Computed values

tetragonal BaPd2Al2 [I4/mmm] by DFT-r2SCAN => formation energy -0.67 eV/atom
SrSc4O6 [Cmcm] by DFT-r2SCAN => shear modulus 86 GPa, Young's modulus 219 GPa
rhombohedral SnGeTeSe [R3m], carriers: holes, per-atom: 0.1 by DFT-r2SCAN => superconducting temperature with 0.1 holes per atom in r2SCAN 2.0 K, superconducting temperature by anisotropic theory with 0.1 holes per atom in r2SCAN 2.1 K, electron-phonon coupling λ with 0.1 holes per atom in r2SCAN 0.60, logarithmic mean energy of the phonons that couple with 0.1 holes per atom in r2SCAN 8.4 meV
Rb4Hf4Ge3O16 [Pba2], (110) surface by DFT-r2SCAN => ionization potential 4.30 eV
rhombohedral Ta2Ru4ZnSn [R-3m], (01-15) surface plane by DFT-r2SCAN => surface energy 2.61 J/m2
orthorhombic CsRbInSb2 [Pnma] by r²SCAN+rVV10 => volume 43.0 Å³/atom
orthorhombic CsGaSb4 [Pnma], temperature: 600, bands: hse06, carriers: electrons, doping: 19 by strained cells' levels (r²SCAN, without spin-orbit coupling) => electrons' deformation potential 3.8 eV
MgZnWO4F2 [P2/c] by r²SCANh => static dielectric constant 12.6
YGa(BO3)2 [R-3] by DFT-r2SCAN => volume 10.1 Å³/atom
Hg3ZnAs2Br2 [Pc], wavelength: 355, thickness: 2000, diameter: 80, bias: 5, gap: HSE06, bands: semilocal by a photodiode's simulation (drift-diffusion, with HSE06's gap and AMSET on r²SCAN's bands) => photodiode bandwidth 2.46 GHz, quantum efficiency at 355 nm 100 %, bandwidth-efficiency product 2.46 GHz, saturation current density 163.3 A/cm²
ScZrN2 [P4/mmm] by DFT-r2SCAN => density 5.83 g/cm³, energy above competing phases -7 meV/atom, cohesive energy 6.93 eV/atom, states at Fermi level 0.21 per eV per atom
monoclinic Au2SbAsTe2 [P2_1] by AMSET without the carriers' screening of phonons (r²SCAN's bands fitted to HSE06's, with spin-orbit coupling) => mobility with 10¹⁹ electrons per cm³ at 600 K by AMSET 321 cm²/(V s)
orthorhombic KTaWSi4N8 [Pmm2] by DFT-r2SCAN => bulk modulus 133 GPa
monoclinic Nd3Ni2TaO9 [P2_1/c] by DFT-r2SCAN => formation energy -2.94 eV/atom
tetragonal MgAs2P2 [P4_12_12], temperature: 900, bands: hse06, carriers: electrons, doping: 19 by strained cells' stresses (r²SCAN+rVV10) => longitudinal modulus, as AMSET was given it 108 GPa
Al2GeSe [P-4m2], temperature: 300, grain: 20 by r²SCAN+rVV10 => lattice thermal conductivity along c at 300 K by the Boltzmann equation in r2SCAN 23.09 W/(m K)